First-principles data

r2SCAN meta-GGA predicts that a substrate-free layer, 2.25 nm thick, parallel to the (010) plane of Si2Ti (Cmcm) (16 atomic layers thick, Si surface and Ti subsurface layers 1.99 Å apart on each side before relaxation, [100] transport at 300 K, resolved by projection onto atom-centered spheres) has a fraction of the ballistic conductance carried by layer 1 from the top (Si) of 10.1 %, a fraction of the ballistic conductance carried by layer 2 from the top (Ti) of 14.3 %, a fraction of the ballistic conductance carried by layer 3 from the top (Si) of 1.2 %, a fraction of the ballistic conductance carried by layer 4 from the top (Si) of 0.9 %, a fraction of the ballistic conductance carried by layer 5 from the top (Ti) of 10.7 % and a fraction of the ballistic conductance carried by layer 6 from the top (Si) of 2.0 %.